DFT results

parallel MoSi2N4 bilayer with the top layer sliding from AbBcBbA BcCaCcB to AbBcBbA CaAbAaC stacking, P_⊥ = 2 GPa, sites bottom → top, anions uppercase
functional: LDA
remark: not checked against measurements
formation energy of a shear domain wall within the FK model: 1.918 eV/nm
tensile domain wall energy (Frenkel-Kontorova model): 3.245 eV/nm
Frenkel–Kontorova width of a tensile-type domain wall: 9.82 nm